First-principles data

Calculations on Ge substituting for Al in RuAl (space group Pm-3m) with DFT-r2SCAN (remark: not checked against measurements) yield a formation energy above that of the most favorable Ge site, at the Ru-rich extreme where the formation energy of a native defect falls to zero of 0.00 eV, a formation energy above that of the most favorable Ge site, at the Al-rich extreme where the formation energy of a native defect falls to zero of 0.00 eV and a relative formation energy of Ge (most stable site = 0) at chemical potentials midway between the two limits of 0.00 eV.